Calculations on hexagonal YScCSe (P6_3mc, no. 186) with DFT (PBEsol) yield an elastic constant C33 of 231.1 GPa, an elastic constant C44 of 82.47 GPa, a Poisson's ratio (Hill average) of 0.227, a longitudinal speed of sound in a polycrystal of 6.385 km/s, a transverse speed of sound in a polycrystal of 3.796 km/s and an elastic Debye temperature of 479.8 K. With DFT (PBEsol), we obtain for tetragonal BaSrTe2 (P4/mmm, no. 123) an elastic constant C33 of 82.06 GPa, an elastic constant C44 of 12.45 GPa, a Poisson's ratio (Hill average) of 0.258, a longitudinal speed of sound in a polycrystal of 3.423 km/s, a transverse speed of sound in a polycrystal of 1.954 km/s and an elastic Debye temperature of 190.3 K. With DFT (PBEsol), we obtain for tetragonal Ca5In4Al (P4/mmm, no. 123) (lattice fixed to that of Ca5Mg4Al) an elastic constant C33 of 38.12 GPa, an elastic constant C44 of 32.23 GPa, a Poisson's ratio (Hill average) of 0.222, a longitudinal speed of sound in a polycrystal of 3.645 km/s, a transverse speed of sound in a polycrystal of 2.178 km/s and an elastic Debye temperature of 233.6 K. With DFT (r2SCAN), we obtain for Sc5C3N (P63mc) an elastic constant C33 of 179.4 GPa, an elastic constant C44 of 42.68 GPa, a Poisson's ratio (Hill average) of 0.355, a longitudinal speed of sound in a polycrystal of 7.431 km/s, a transverse speed of sound in a polycrystal of 3.527 km/s and an elastic Debye temperature of 472.1 K. With DFT (r2SCAN), we obtain for tetragonal Au5NiP (P4/mmm, no. 123) an elastic constant C33 of 148.6 GPa, an elastic constant C44 of 22.92 GPa, a Poisson's ratio (Hill average) of 0.418 and a longitudinal speed of sound in a polycrystal of 3.299 km/s. With hybrid DFT (HSE06), we obtain for trigonal ZrCr3Al2C2 (P3m1, no. 156) an elastic constant C33 of 325.6 GPa, an elastic constant C44 of 157.9 GPa, a Poisson's ratio (Hill average) of 0.207, a longitudinal speed of sound in a polycrystal of 8.153 km/s, a transverse speed of sound in a polycrystal of 4.953 km/s and an elastic Debye temperature of 710.0 K. Calculations on trigonal SrScNi2Ga2 (P-3m1, no. 164) with DFT (r2SCAN) yield an elastic constant C33 of 100.2 GPa, an elastic constant C44 of 17.48 GPa, a Poisson's ratio (Hill average) of 0.340, a longitudinal speed of sound in a polycrystal of 4.336 km/s, a transverse speed of sound in a polycrystal of 2.133 km/s and an elastic Debye temperature of 266.6 K. With DFT (PBEsol), we obtain for trigonal RbLiGeF6 (P312, no. 149) an elastic constant C33 of 47.56 GPa, an elastic constant C44 of 15.24 GPa, a Poisson's ratio (Hill average) of 0.296, a longitudinal speed of sound in a polycrystal of 3.818 km/s, a transverse speed of sound in a polycrystal of 2.057 km/s and an elastic Debye temperature of 274.4 K. Calculations on rhombohedral Y4PdAu2Zn (R-3m, no. 166) with DFT (r2SCAN) yield an elastic constant C33 of 137.8 GPa, an elastic constant C44 of 34.28 GPa, a Poisson's ratio (Hill average) of 0.326, a longitudinal speed of sound in a polycrystal of 3.967 km/s, a transverse speed of sound in a polycrystal of 2.017 km/s and an elastic Debye temperature of 238.2 K. Calculations on tetragonal ZrHf2N (P4/nmm, no. 129) with hybrid DFT (HSE06) yield an elastic constant C33 of 204.9 GPa, an elastic constant C44 of 111.2 GPa, a Poisson's ratio (Hill average) of 0.237, a longitudinal speed of sound in a polycrystal of 5.061 km/s, a transverse speed of sound in a polycrystal of 2.970 km/s and an elastic Debye temperature of 377.8 K. Calculations on tetragonal TaRh2Al5 (I4/mmm, no. 139) with hybrid DFT (HSE06) yield an elastic constant C33 of 263.4 GPa, an elastic constant C44 of 105.1 GPa, a Poisson's ratio (Hill average) of 0.239, a longitudinal speed of sound in a polycrystal of 6.374 km/s, a transverse speed of sound in a polycrystal of 3.735 km/s and an elastic Debye temperature of 504.1 K. With DFT (PBEsol), we obtain for tetragonal Ti2In3 (P4/m, no. 83) an elastic constant C33 of 148.5 GPa, an elastic constant C44 of 72.48 GPa, a Poisson's ratio (Hill average) of 0.265, a longitudinal speed of sound in a polycrystal of 4.757 km/s, a transverse speed of sound in a polycrystal of 2.692 km/s and an elastic Debye temperature of 332.6 K.